| Crystal | Space group | Case | Method | Remark | Result |
|---|---|---|---|---|---|
| orthorhombic FeNiB2 | #26 | (010) face, thickness t = 7.8 Å | DFT (PBE) | doubtful | density of states within about 0.2 eV of the Fermi energy 0.789 states/eV per atom |
| orthorhombic Pd3B | #62 | (001) face, thickness t = 4.8 Å | DFT (PBE) | - | density of states within about 0.2 eV of the Fermi energy 0.354 states/eV per atom |
| rhombohedral NiFe | #166 | (11-20) face, thickness t = 3.8 Å | DFT (PBE) | - | density of states within about 0.2 eV of the Fermi energy 1.111 states/eV per atom; spin polarization ratio near the Fermi energy -73.46 %; largest on-site spin moment 2.915 Bohr magnetons |
| fluorite-type CoSi2 | - | - | DFT (PBEsol) | - | density of states within about 0.2 eV of the Fermi energy 0.355 states/eV per atom; average electron speed at the Fermi level 7.299 10⁵ m/s |
| δ′-NbN | P63/mmc | - | DFT (PBEsol) | - | density of states within about 0.2 eV of the Fermi energy 0.212 states/eV per atom; average electron speed at the Fermi level 4.487 10⁵ m/s |
| orthorhombic ZrTi2O | #65 | (100) face, thickness t = 9.3 Å | DFT (r2SCAN) | - | density of states within about 0.2 eV of the Fermi energy 0.810 states/eV per atom |
| TaMoS4 | C2/m | sheet, 1 layer | PBE+D3(BJ) | - | density of states within about 0.2 eV of the Fermi energy 0.448 states/eV per atom |
| tetragonal BaPtSi3 | #107 | (100) face, thickness t = 6.6 Å | DFT (r2SCAN) | doubtful | density of states within about 0.2 eV of the Fermi energy 0.487 states/eV per atom |
| hexagonal Lu | #194 | - | DFT (PBE) | - | density of states within about 0.2 eV of the Fermi energy 1.735 states/eV per atom; average electron speed at the Fermi level 2.938 10⁵ m/s |
| Zr2CS MAX phase | #194 | (11-20) face, thickness t = 6.8 Å | DFT (PBE) | - | density of states within about 0.2 eV of the Fermi energy 0.561 states/eV per atom |
| Bi | - | thin (0001)-oriented layer, approximately 8 Å thick, with In on the outermost Bi sites | WC | - | density of states within about 0.2 eV of the Fermi energy 0.544 states/eV per atom |
| CrB-type NiB | - | (001) face, thickness t = 5.9 Å | DFT (PBEsol) | - | density of states within about 0.2 eV of the Fermi energy 0.330 states/eV per atom |
| Fe4Co | C2/m | (100) surface, 6.9 Å film | DFT (LDA) | doubtful | density of states within about 0.2 eV of the Fermi energy 1.948 states/eV per atom |
| Ni2GaAl | Fm-3m | (110) surface, 4.1 Å film | WC | - | density of states within about 0.2 eV of the Fermi energy 0.744 states/eV per atom |
| monoclinic PtNiAl2 | #4 | - | DFT (PBEsol) | doubtful | density of states within about 0.2 eV of the Fermi energy 0.221 states/eV per atom |
| monoclinic Ni3Sn4 | #12 | - | DFT (LDA) | - | density of states within about 0.2 eV of the Fermi energy 0.450 states/eV per atom |
| tetragonal IrRhAl2 | #123 | - | r2SCAN+rVV10 | - | density of states within about 0.2 eV of the Fermi energy 0.254 states/eV per atom; average electron speed at the Fermi level 4.625 10⁵ m/s |
| monoclinic W2MoSi6 | #12 | (100) face, thickness t = 3.9 Å | WC | - | density of states within about 0.2 eV of the Fermi energy 0.844 states/eV per atom |
| hcp Cu | #194 | (10-11) face, thickness t = 3.9 Å | DFT (PBE) | - | density of states within about 0.2 eV of the Fermi energy 0.354 states/eV per atom |
| AgZn3 | P-6m2 | (11-20) surface, 7.2 Å film | DFT (PBE) | doubtful | density of states within about 0.2 eV of the Fermi energy 0.263 states/eV per atom |
| hexagonal MoP | #194 | (10-10) face, thickness t = 5.5 Å | DFT (LDA) | - | density of states within about 0.2 eV of the Fermi energy 0.703 states/eV per atom |
| monoclinic CuAl4 | #12 | (001) face, thickness t = 11.9 Å | DFT (r2SCAN) | - | density of states within about 0.2 eV of the Fermi energy 0.374 states/eV per atom |
| Pt2Mo-type MoNi2 | - | (001) face, thickness t = 15.2 Å | DFT (PBE) | - | density of states within about 0.2 eV of the Fermi energy 0.963 states/eV per atom |
| WMo2 | P-3m1 | (0001) surface, 10.9 Å film | DFT (r2SCAN) | - | density of states within about 0.2 eV of the Fermi energy 0.625 states/eV per atom |
| CsCl-type CoAl | - | (110) face, thickness t = 12.0 Å | DFT (r2SCAN) | - | density of states within about 0.2 eV of the Fermi energy 0.450 states/eV per atom |
| tetragonal WSi2 | - | - | DFT (PBEsol) | - | density of states within about 0.2 eV of the Fermi energy 0.087 states/eV per atom |
| RuFe | - | thin (110)-oriented layer, ~8 Å thick | DFT (PBE) | - | density of states within about 0.2 eV of the Fermi energy 1.504 states/eV per atom; spin polarization ratio near the Fermi energy -4.46 %; largest on-site spin moment 2.812 Bohr magnetons |
| cubic PtIn2 | #225 | (111) face, thickness t = 11.2 Å | DFT (PBEsol) | - | density of states within about 0.2 eV of the Fermi energy 0.482 states/eV per atom |
| hexagonal ordered NiAs0.5Sb0.5 | #187 | (11-20) face, thickness t = 9.4 Å | DFT (PBE) | - | density of states within about 0.2 eV of the Fermi energy 0.630 states/eV per atom |
| cubic LiAg2Ga | #225 | - | DFT (PBEsol) | - | density of states within about 0.2 eV of the Fermi energy 0.267 states/eV per atom; average electron speed at the Fermi level 12.35 10⁵ m/s |
| orthorhombic ordered Hf0.5Ti0.5Si2 | #38 | (010) face, thickness t = 5.4 Å | DFT (PBE) | - | density of states within about 0.2 eV of the Fermi energy 0.765 states/eV per atom |
| cubic Zr3Al | #221 | (111) face, thickness t = 7.5 Å | DFT (PBEsol) | - | density of states within about 0.2 eV of the Fermi energy 1.776 states/eV per atom |